{"formula": "6-atom In nanocluster on Mo(110) with O occupying threefold hollows in a (2×1) superstructure at 50% of a monolayer", "case": "lowest-energy geometry found, no chemical reaction with the support", "xc": "DFT-PBEsol", "remark": "the same calculation in r2SCAN+rVV10 missed its lab check; a larger cell may hold a lower, longer shape", "energy released per atom when isolated adatoms aggregate into the cluster (positive if exothermic) [eV]": 0.08, "E_detach (one atom to an isolated adatom) [eV]": 0.17, "average binding energy per atom of the supported cluster, free-atom reference (positive = bound) [eV]": 2.80, "dissociation energy into adsorbed 4-atom and 2-atom clusters [eV]": 0.10, "dissociation energy into adsorbed 3-atom and 3-atom clusters [eV]": -0.13}